{"compound": "a single Ti adatom at an A step (with a square microfacet) of Ru(0001)", "method": "transition-state theory on PBEsol", "remark": "the same calculation in r2SCAN+rVV10 missed its lab check on barriers", "rate per path of hopping along the step's foot (25 °C) [s⁻¹]": 59, "rate per path of hopping along the step's foot (100 °C) [s⁻¹]": 9100, "rate per path of hopping along the step's foot (250 °C) [s⁻¹]": 2.8e+06, "rate per path of hopping along the step's foot (400 °C) [s⁻¹]": 6.8e+07}
{"compound": "a single Ru adatom at a close-packed step of Rh(100)", "method": "transition-state theory on RPBE with PBEsol's prefactor", "remark": "the same calculation in r2SCAN+rVV10 missed its lab check on barriers; functionals disagree on its spin", "rate per path of hopping along the step's foot (25 °C) [s⁻¹]": 0.22, "rate per path of hopping along the step's foot (100 °C) [s⁻¹]": 110, "rate per path of hopping along the step's foot (250 °C) [s⁻¹]": 130000, "rate per path of hopping along the step's foot (400 °C) [s⁻¹]": 6.6e+06}
{"compound": "single Mo adatom at a close-packed step on the Cu(100) surface", "method": "transition-state theory on PBEsol with r2SCAN+rVV10's prefactor", "remark": "the same calculation in r2SCAN+rVV10 missed its lab check on barriers; the adatom is metastable, as it's lower once it enters or rearranges the surface", "rate per path of hopping along the step's foot (25 °C) [s⁻¹]": 2e+06, "rate per path of hopping along the step's foot (100 °C) [s⁻¹]": 3.3e+07, "rate per path of hopping along the step's foot (250 °C) [s⁻¹]": 8.2e+08, "rate per path of hopping along the step's foot (400 °C) [s⁻¹]": 4.9e+09}
{"compound": "single Ir adatom at an A-type step on Ir(111) with Mg in every other edge site", "method": "transition-state theory on RPBE with r2SCAN+rVV10's prefactor", "remark": "the same calculation in r2SCAN+rVV10 missed its lab check on barriers; the adatom is metastable, as it's lower once it enters or rearranges the surface; the added element's arrangement is assumed", "rate per path of hopping along the step's foot (25 °C) [s⁻¹]": 2.2e-10, "rate per path of hopping along the step's foot (100 °C) [s⁻¹]": 6.4e-06, "rate per path of hopping along the step's foot (250 °C) [s⁻¹]": 0.79, "rate per path of hopping along the step's foot (400 °C) [s⁻¹]": 520}
{"compound": "single adatom of Ir at a step of type A (square microfacet) on Co(0001)", "method": "transition-state theory on RPBE", "remark": "the same calculation in r2SCAN+rVV10 missed its lab check on barriers", "rate per path of hopping along the step's foot (25 °C) [s⁻¹]": 790, "rate per path of hopping along the step's foot (100 °C) [s⁻¹]": 65000, "rate per path of hopping along the step's foot (250 °C) [s⁻¹]": 9.9e+06, "rate per path of hopping along the step's foot (400 °C) [s⁻¹]": 1.6e+08}
{"compound": "a single Co adatom at a B step (with a triangular microfacet) of Pt(111)", "method": "transition-state theory on r2SCAN+rVV10 with PBEsol's prefactor", "remark": "this method missed its lab check on barriers; the slab's magnetism may be an artefact", "rate per path of hopping along the step's foot (25 °C) [s⁻¹]": 1.3e+06, "rate per path of hopping along the step's foot (100 °C) [s⁻¹]": 2.1e+07, "rate per path of hopping along the step's foot (250 °C) [s⁻¹]": 5.3e+08, "rate per path of hopping along the step's foot (400 °C) [s⁻¹]": 3.1e+09}
{"compound": "single Ag adatom at a close-packed step on the W(110) surface", "method": "transition-state theory on PBEsol with r2SCAN+rVV10's prefactor", "remark": "the same calculation in r2SCAN+rVV10 missed its lab check on barriers", "rate per path of hopping along the step's foot (25 °C) [s⁻¹]": 1.1e+08, "rate per path of hopping along the step's foot (100 °C) [s⁻¹]": 7.3e+08, "rate per path of hopping along the step's foot (250 °C) [s⁻¹]": 6.1e+09, "rate per path of hopping along the step's foot (400 °C) [s⁻¹]": 2e+10}
{"compound": "a single Ta adatom at a close-packed step of Mo(110)", "method": "transition-state theory on RPBE with r2SCAN+rVV10's prefactor", "remark": "the same calculation in r2SCAN+rVV10 missed its lab check on barriers", "rate per path of hopping along the step's foot (25 °C) [s⁻¹]": 110, "rate per path of hopping along the step's foot (100 °C) [s⁻¹]": 12000, "rate per path of hopping along the step's foot (250 °C) [s⁻¹]": 2.8e+06, "rate per path of hopping along the step's foot (400 °C) [s⁻¹]": 5.7e+07}